{"formula": "H-covered AlN(000-1)", "case": "neutral Sc atom on Al's site, H on three top atoms in four, 1.00 nm² cell", "xc": "r²SCAN+rVV10", "mean length of the Sc atom's bonds to the host (in the second atomic layer) [Å]": 2.06, "mean length of the Sc atom's bonds to the host (in the fourth atomic layer) [Å]": 2.19, "mean length of the Sc atom's bonds to the host (in the sixth atomic layer) [Å]": 2.05}